Simulation summary

With PBEsol, we obtain for Al in place of Co at the Σ3 (112)[1-10] symmetric tilt boundary of CaF2-structure CoSi2 (area per solute atom of 1.04 nm²) (remark: not checked against measurements) a segregation energy from a substitutional site in bulk CoSi2 (negative if bound) (most stable site) of -0.63 eV.
Calculations on Al substituting for Co at the coincidence interface of Si-terminated CoSi2(111) with Ta-terminated WC-type TaN(0001) (interfacial solute density of one atom per 0.86 nm², 7:12 surface cells in coincidence at 10.9°, TaN side strained by -2.2% and -2.2%) with PBEsol (remark: not checked against measurements; an idealized interface, with no sites tried inside the TaN) yield a segregation energy from a substitutional site in bulk CoSi2 (negative if bound) (most stable site) of -1.13 eV.